Q: What does LDA give for In₃GaAsSb₃ [R3m]?
A: The bulk modulus B0 is 51 GPa.